Crystal	Space group	Case	Theory	Remark	Formation energy [eV/atom]	measured
Ge2BiGaTe5	P3m1	-	rVV10	-	-0.1	-
magnesium tantalum selenide Mg4Ta2Se9	P-3c1	-	DFT-PBEsol	-	-0.9	-
hafnium tungsten oxide Hf3WO8	Pmmm	-	WC	doubtful: it includes the strain energy of another functional's geometry	-3.0	-
GePbCSn	P-4m2	-	DFT (r2SCAN)	doubtful: it includes the strain energy of another functional's geometry	0.8	-
ordered ZrS1.25Se0.75	Pm	-	DFT (LDA)	doubtful: it includes the strain energy of another functional's geometry	-1.4	-
wurtz-stannite GaCd2AgS4	-	-	PET-OMAD-S (machine-learned potential)	-	-0.6	-
yttrium bismuth gallium oxide YBiGa2O6	R3	-	BLYP	-	-2.1	-
intermetallic TaRuNiAl	P4mm	-	DFT-PBE	doubtful: it includes the strain energy of another functional's geometry	-0.4	-
Mg2HgO3	P-3m1	-	DFT-PBEsol	-	-1.9	-
intermetallic NiCu7	Cmmm	-	PET-OMat-S (machine-learned potential)	-	0.0	-
BiSbS3	Immm	-	PET-OMAD-S (machine-learned potential)	-	-0.1	-
intermetallic Ti2TaAl3	P4/mmm	-	DFT (LDA)	-	-0.4	-
hafnium tungsten niobium oxide HfWNb2O8	Cmm2	-	DFT-PBEsol	-	-2.6	-
ordered Ga0.75Al0.25N	Cm	-	DFT-PBEsol	-	-0.8	-
gallium scandium oxide GaScO3	R3m	-	DFT-PBE	-	-2.5	-
GaAlAs2	P3m1	P3m1 order with 17% unlike pairs	DFT-PBEsol	-	-0.4	-
MoTaS2Se2	-	free-standing 2D crystal	PET-OMat-S (machine-learned potential)	-	-0.9	-
intermetallic TaW4	C2/m	-	DFT-PBEsol	-	-0.1	-
CoCu	P-6m2	-	DFT-PBEsol	-	0.2	-
strontium germanide SrGe2	I4/mmm	-	optB88-vdW	-	-0.4	-
Ge2Sc2Se5	P-3m1	-	DFT (LDA)	-	-1.0	-
strontium zirconium oxide SrZr3O6	P4/mmm	-	DFT (r2SCAN)	doubtful: it includes the strain energy of another functional's geometry	-3.0	-
Ni8CP	P4/mmm	-	DFT-PBEsol	-	0.3	-
NaAg3Li4S4	P-43m	-	DFT-PBEsol	-	-0.9	-
ordered W0.25Mo0.75S2	P-6m2	-	r²SCAN+rVV10	-	-1.1	-
CsCl-type LiAu	Pm-3m	-	LAK	-	-0.6	-
ordered In0.5Al0.5Sb	R-3m	-	MACE-MPA-0 (machine-learned potential)	-	0.0	-
GeBiSbS4	I-4m2	-	DFT-PBEsol	-	-0.2	-
Hf2S2SeTe	Cm	-	r²SCAN+D3(BJ)	-	-1.6	-
magnesium aluminum oxide MgAl2O4	R3m	-	DFT-PBEsol	-	-3.0	MgAl2O4 (spinel, Fd-3m): formation enthalpy -2299.9 kJ/mol
ordered Sn0.5Ge0.5Te2	Cmc21	-	DFT (r2SCAN)	-	-0.1	-
intermetallic IrAl6	I4/mmm	-	DFT-PBEsol	-	-0.3	-